With r²SCAN+D3(BJ)-ATM, we obtain for a freestanding sheet of InGeS3 a CBM depth below vacuum of 4.68 eV.
With optB88-vdW, we obtain for the (001) surface of WMo6 (space group I4/mmm) (11.0 Å film) (remark: doubtful: it includes the strain energy of another functional's geometry) a surface energy of 3.51 J/m².
Calculations on the (110) surface of SnPtO4 (space group I41md) (11.6 Å film) with DFT-HSE06 yield a computed electronic band gap of 1.83 eV.
Calculations on the (010) surface of Ga2Ge2O7 (space group P21/c) (14.6 Å film) with DFT-HSE06 yield a computed electronic band gap of 3.86 eV.
With DFT-HSE06, we obtain for the (100) surface of HgZn4Te5 (space group I-4m2) (8.7 Å film) a surface energy of 0.23 J/m².
With DFT-HSE06, we obtain for tetragonal FrCsKNbO4 (space group #82) a ΔEf of -2.19 eV/atom.
Calculations on Te substituting for Cl (site 1 of 3) in monoclinic tungsten tetrachloride (space group #12) (1 out of 24) with DFT-HSE06 (remark: doubtful) yield a computed largest gap near EF of 0.943 eV.
Calculations on the (100) face of tetragonal BaPt2Al2 (space group #139) (slab thickness = 8.5 Å) with DFT-HSE06 (remark: doubtful) yield an average DOS within approximately ±0.2 eV of the Fermi level of 0.378 states/eV per atom.
Calculations on triclinic Cd2Zn3HgS5Te (space group #1) with DFT (LDA) yield a CBM effective mass of 0.10 m_0.
With DFT-PBEsol, we obtain for BaSrAl2 (space group Cmcm) a ΔEf of -0.18 eV/atom.
Calculations on neutral interstitial Ca in tetragonal CaPdRhGe2 (space group #119) (25-atom supercell, referenced to the pure elements) with DFT-r2SCAN (remark: doubtful) yield a formation energy E_f of 3.88 eV.
Calculations on hexagonal Hf4CuGaC2 (space group #187) with optB88-vdW yield an average DOS within approximately ±0.4 eV of the Fermi level of 0.486 states/eV per atom.
Calculations on V substituting for W (site 2 of 2) in W2Ru3Co3 (space group P-6m2) (1 in 6) with HSE12s yield an average DOS within approximately ±0.4 eV of the Fermi level of 0.474 states/eV per atom.
Calculations on a neutral Pd vacancy defect (6-fold site) in trigonal MgZrPd (space group #157) (27-atom supercell, referenced to the pure elements) with DFT-HSE06 (remark: doubtful: it includes the strain energy of another functional's geometry) yield a formation energy E_f of 1.52 eV.
With DFT-PBEsol, we obtain for Pt3AgCu2Al2 (space group Pmmm) an average DOS within approximately ±0.4 eV of the Fermi level of 0.250 states/eV per atom.
Calculations on a freestanding sheet of monoclinic ordered MoSe1.5Te0.5 (space group #10) (2-layer stack) with HSE12s yield an E_vac − E_VBM of 5.06 eV.
Calculations on Ge substituting for C in Ti3AlC2 (space group P63/mmc) (1 in 16) with DFT-HSE06 yield an average DOS within approximately ±0.4 eV of the Fermi level of 0.238 states/eV per atom.
With DFT-HSE06, we obtain for the (010) face of orthorhombic MgCd2Hg2Te5 (space group #44) (slab thickness = 6.9 Å) a CBM depth below vacuum of 3.74 eV.
With DFT-HSE06, we obtain for Na substituting for Pb (site 5 of 5) in Pb5Sn2Se2Te5 (space group Cm) (1 in 15) a computed largest gap near EF of 0.794 eV and a computed E_gap (HOMO-LUMO) of 0.000 eV.
With DFT-HSE06, we obtain for cubic LaPd7 (space group #225) an average DOS within approximately ±0.4 eV of the Fermi level of 0.685 states/eV per atom.
Calculations on the (110) face of cubic Ca2PdAu (space group #225) (slab thickness = 10.0 Å) with DFT-HSE06 yield a computed electronic band gap of 0.00 eV.
With DFT-HSE06, we obtain for rhombohedral Y8As4P3S (space group #166) an average DOS within approximately ±0.4 eV of the Fermi level of 0.144 states/eV per atom.
With r²SCAN+D4, we obtain for the (11-20) face of trigonal CsCaInBr6 (space group #149) (slab thickness = 14.4 Å) an E_vac − E_VBM of 6.95 eV.
Calculations on a neutral F vacancy (site 2 of 3) in MgAuF5 (space group P-1) (28-atom cell, from the pure elements) with DFT-HSE06 (remark: doubtful: it includes the strain energy of another functional's geometry) yield a formation energy E_f of 2.81 eV.